First-principles data

Crystal	Symmetry	Case	Method	Lowest zone-centre optic mode frequency (negative when imaginary) [cm-1]
rhombohedral K2ZnGeCl6	R3	(10-10) plane strained biaxially by +1.5%	DFT-HSE06	31.88